MgCd2ZnTe4 (space group I-4)
functional: HSE06, on the structure from r²SCAN, of the electrons alone, at long wavelengths
birefringence in HSE06: 0.013
refractive index in HSE06: 2.555

TaON (space group C2/m)
functional: HSE06, on the structure from r²SCAN, of the electrons alone, at long wavelengths
birefringence in HSE06: 0.212
refractive index in HSE06: 2.478

germanium telluride (space group Pnma, #62)
functional: HSE06, on the structure from r²SCAN+D4, of the electrons alone, at long wavelengths
birefringence in HSE06: 0.820
refractive index in HSE06: 3.963
lab value: GeTe (distorted rock-salt, R3m): refractive index 6 (electronic part, low-frequency (long-wavelength) limit)

CuPt-ordered GaAlAs$_2$ (space group R3m, #160)
functional: HSE06, on the structure from r²SCAN+rVV10, of the electrons alone, at long wavelengths
birefringence in HSE06: 0.012
refractive index in HSE06: 3.060

pyrite-type magnesium ditelluride (space group Pa-3, #205)
functional: HSE06, on the structure from r²SCAN, of the electrons alone, at long wavelengths
birefringence in HSE06: 0.000
refractive index in HSE06: 2.884

Hf3 O8 Sn1 (space group P-1, #2)
functional: HSE06, on the structure from r²SCAN, of the electrons alone, at long wavelengths
birefringence in HSE06: 0.077
refractive index in HSE06: 2.057

tin monoxide (space group Cmcm, #63)
functional: HSE06, on the structure from r²SCAN+rVV10, of the electrons alone, at long wavelengths
birefringence in HSE06: 0.399
refractive index in HSE06: 2.607
lab value: SnO (P4/nmm): refractive index 2.78 (at 589 nm)

S1 Te1 Zn2 (space group Cm, #8)
functional: HSE06, on the structure from r²SCAN+rVV10, of the electrons alone, at long wavelengths
birefringence in HSE06: 0.017
refractive index in HSE06: 2.523

beta-aluminum titanate
functional: HSE06, on the structure from r²SCAN+rVV10, of the electrons alone, at long wavelengths
birefringence in HSE06: 0.094
refractive index in HSE06: 1.901
lab value: refractive index 2.04 (orthorhombic, at 589 nm, greatest principal value)

palmierite-type Ba3Nb2O8 (space group R-3m)
functional: HSE06, on the structure from r²SCAN, of the electrons alone, at long wavelengths
birefringence in HSE06: 0.031
refractive index in HSE06: 1.852

Na2PdS2 (space group Cmc21)
functional: HSE06, on the structure from r²SCAN+rVV10, of the electrons alone, at long wavelengths
birefringence in HSE06: 0.848
refractive index in HSE06: 2.372

Al1 As1 S1 Zn1 (space group R3m, #160)
functional: HSE06, on the structure from r²SCAN+rVV10, of the electrons alone, at long wavelengths
birefringence in HSE06: 0.025
refractive index in HSE06: 2.558

cesium fluorochromate (space group Cc, #9)
functional: HSE06, on the structure from r²SCAN, of the electrons alone, at long wavelengths
birefringence in HSE06: 0.069
refractive index in HSE06: 1.576

beta-gallium oxide
functional: HSE06, on the structure from r²SCAN, of the electrons alone, at long wavelengths
birefringence in HSE06: 0.036
refractive index in HSE06: 1.894
lab value: refractive index 1.89 (β)

Ga3AlSb4 (space group P-43m)
functional: HSE06, on the structure from r²SCAN+rVV10, of the electrons alone, at long wavelengths
birefringence in HSE06: 0.000
refractive index in HSE06: 3.557

B1 F2 K1 O3 Zn2 (space group R32, #155)
functional: HSE06, on the structure from r²SCAN, of the electrons alone, at long wavelengths
birefringence in HSE06: 0.068
refractive index in HSE06: 1.569

thortveitite-type indium germanate (space group C2/m, #12)
functional: HSE06, on the structure from r²SCAN, of the electrons alone, at long wavelengths
birefringence in HSE06: 0.056
refractive index in HSE06: 1.847

ZnAlON (space group P3m1)
functional: HSE06, on the structure from r²SCAN+rVV10, of the electrons alone, at long wavelengths
birefringence in HSE06: 0.040
refractive index in HSE06: 1.976

O6 Se2 Ti1 (space group P2$_1$/c, #14)
functional: HSE06, on the structure from r²SCAN, of the electrons alone, at long wavelengths
birefringence in HSE06: 0.209
refractive index in HSE06: 2.003

yttrium fluoride (space group Pm-3m, #221)
functional: HSE06, on the structure from r²SCAN, of the electrons alone, at long wavelengths
birefringence in HSE06: 0.000
refractive index in HSE06: 1.354
lab value: YF3 (Pnma): refractive index 1.46 (at 2500 nm)

RuSi2 (space group Cmce)
functional: HSE06, on the structure from r²SCAN, of the electrons alone, at long wavelengths
birefringence in HSE06: 0.138
refractive index in HSE06: 4.040

As2 Se2 Te1 (space group R-3m, #166)
functional: HSE06, on the structure from r²SCAN+rVV10, of the electrons alone, at long wavelengths
birefringence in HSE06: 2.084
refractive index in HSE06: 5.847

B3 aluminum antimonide
functional: HSE06, on the structure from r²SCAN+rVV10, of the electrons alone, at long wavelengths
birefringence in HSE06: 0.000
refractive index in HSE06: 3.154
lab value: refractive index 3.445 (at the band-gap energy)

α-SnSe (space group Pnma)
functional: HSE06, on the structure from r²SCAN+rVV10, of the electrons alone, at long wavelengths
birefringence in HSE06: 0.245
refractive index in HSE06: 3.801
lab value: refractive index 3.9 (orthorhombic distorted rock salt, 300 K)